Compound  Symmetry  Method  Remark  Energy of mixing from Lu3InO6 and Lu3InS6 in the R-3 structure [meV/atom]
triclinic Lu6In2S7O5  P1, #1  PBEsol  doubtful: the cell and its end members may not have kept one structure  108.0